DFT results

Calculations on Zr2PdPtCu2In2 (space group P-4m2) with r2SCAN meta-GGA yield a volume of 17.2 Å3/atom.
With r2SCAN meta-GGA, we obtain for Hf2Mo3Pt (space group #166) an E_f of -0.36 eV atom⁻¹.
With HSE06 hybrid DFT, we obtain for LiLuSeTe (space group #156) a theoretical band-gap energy of 2.49 eV.
With HSE06 hybrid DFT, we obtain for Hf2Si (space group #140) (+1.2% (001) biaxial strain) a lowest q = 0 optical phonon frequency ν_opt (minus sign if imaginary) of 102.8 cm^-1.